We ran r²SCAN+rVV10 on the reaction Hf(MeCp)2Me(OMe) → C14H19HfO* + H* (by C-H scission; Hf(MeCp)2Me(OMe) = methoxo(methyl)bis(methylcyclopentadienyl)hafnium) at a full inhibitor layer of aniline (bound by aniline → C6H6N* + ½ H2; 2.7 per nm²) on bare W(110) (1.48 nm² cell) (remark: not checked against measurements) and found that its transition-state level, with the zero of energy at the separated reactants is -0.09 eV, its activation barrier from the adsorbed state is 0.91 eV, its ΔE‡ shift of the TS level by the inhibitor (inhibited − uninhibited, best site on each) is 2.85 eV and its energy change of reaction from isolated reactants to adsorbed products is -1.07 eV.
We ran r²SCAN+rVV10 on HfCl4 adsorbed on a full inhibitor layer of 1-hexyne (bound by BuCCH + OH* → C6H9* + H2O; 5.0 per nm²), less one molecule per cell, on amorphous HfO2 with 6.7 OH per nm² (1.19 nm² cell) (remark: not checked against measurements; it binds more strongly between the inhibitors; one patch of a glass that a learned potential made) and found that its molecular E_ads, negative for exothermic adsorption is -0.60 eV.
We ran optB88-vdW//r²SCAN+rVV10 on H2O adsorbed on a full inhibitor layer of trimethoxy(propyl)silane (bound by Si(nPr)(OMe)3 + H* → SiC5H13O2* + CH4O; 1.8 per nm²) on TiN(111), with a full layer of O in the places of the next N, and H on one O in three (1.62 nm² cell) (remark: r2SCAN+rVV10 missed its lab check on layers' densities and losses) and found that its molecular E_ads, negative for exothermic adsorption is -0.71 eV.
We ran r²SCAN+rVV10 on the reaction CoCp2 → C10H9Co* + H* (by C-H scission; CoCp2 = bis(cyclopentadienyl)cobalt) at a full inhibitor layer of butanethiol (bound by BuSH → C4H9S* + ½ H2; 5.7 per nm²), less one molecule per cell, on bare Ru(0001) slab (surface cell area 1.57 nm²) (remark: not checked against measurements; the inhibitors move aside, over an unknown barrier) and found that its transition-state level, with the zero of energy at the separated reactants is 0.34 eV, its activation barrier from the adsorbed state is 0.87 eV, its ΔE‡ shift of the TS level by the inhibitor (inhibited − uninhibited, best site on each) is 1.95 eV and its energy change of reaction from isolated reactants to adsorbed products is -0.52 eV.
When the reaction O-[C3H9Si]* + Y(MeCp)3 → O-Y(MeCp)2* + [C3H9Si]MeCp (Y(MeCp)3 = tris(methylcyclopentadienyl)yttrium) at a full inhibitor layer of (dimethylamino)trimethylsilane (bound by SiMe3(NMe2) + H* → SiC3H9* + C2H7N; 2.8 per nm²), less one molecule per cell, on amorphous SiO2 with 4.1 OH per nm² (1.45 nm² cell, gas at 10 Pa) is calculated with transition-state theory on optB88-vdW//r²SCAN+rVV10 (remark: not checked against measurements; a higher saddle may lie on the way; from a constrained structure, not a true saddle; one patch of a glass that a learned potential made; the slab has a lower form; with estimated vibrations), the common logarithm of the forward reaction rate coefficient (per second, from the adsorbed state) at 250 °C is -21.1.
We ran transition-state theory on rev-vdW-DF2//r²SCAN+rVV10 on H2O adsorbed on a full inhibitor layer of 1,3-dimethylimidazol-2-ylidene (bound by IMe → C5H7N2* + ½ H2; 3.4 per nm²) on bare Cu(111) (1.48 nm² cell, gas at 10 Pa) (remark: r2SCAN+rVV10 missed its lab check on layers' densities and losses) and found that its base-10 logarithm of the equilibrium fractional coverage of the intact adsorbate at 250 °C, without reactions is -7.1.
When H2 adsorbed on amorphous Si3N4 with 4.3 NH2 and 4.3 NH per nm², carrying the product of N-H* + Ru(acac)2(CO)2 → N-Ru(acac)(CO)2* + Hacac (2.33 nm² cell) is calculated with transition-state theory on rev-vdW-DF2//r²SCAN+rVV10 (remark: not checked against measurements; one patch of a glass that a learned potential made; the precursor's own reaction is doubtful; the slab has a lower form), the log10 of the first-order rate constant for molecular desorption in s⁻¹ at 150 °C is 12.9.
We ran r²SCAN+rVV10 on tricarbonyl(trimethylenemethane)ruthenium adsorbed on a full inhibitor layer of butanal (bound by butanal → C4H7O* + ½ H2; 6.1 per nm²) on bare Co(0001) slab (surface cell area 1.47 nm²) and found that its shortest oxygen–hydrogen distance, from the molecule to an inhibitor is 2.54 angstrom, its h(Ru) of the precursor above the uppermost heavy atom of the unperturbed layer is 3.7 angstrom and its net charge of the adsorbed molecule by Bader charge analysis is -0.02 e.
We ran transition-state theory on rev-vdW-DF2//r²SCAN+rVV10 on the reaction [C5H5N]* + Ru(tmm)(CO)3 → [C5H5N]Ru(tmm)(CO)2* + CO (Ru(tmm)(CO)3 = tricarbonyl(trimethylenemethane)ruthenium) at a full inhibitor layer of pyridine (bound by pyridine → pyridine*; 1.9 per nm²) on disordered RuO2 adlayer on Ru(0001) with surface OH coverage of 3.8 per nm² (model of native RuOx on Ru) (lateral cell area 1.57 nm², under 10 Pa of gas) (remark: not checked against measurements; an upper limit; from a constrained structure, not a true saddle; its electronic state is in doubt; one patch of a glass that a learned potential made; other bonds change too; the final products' energy is unknown; the reference layer relaxed to a lower form; the true top may be higher; with estimated vibrations) and found that its common logarithm of the net per-site reaction rate in s⁻¹ at 150 °C, competition from other reactions ignored is -24.3, its common logarithm of the net per-site reaction rate in s⁻¹ at 250 °C, competition from other reactions ignored is -19.9 and its common logarithm of the net per-site reaction rate in s⁻¹ at 350 °C, competition from other reactions ignored is -16.9.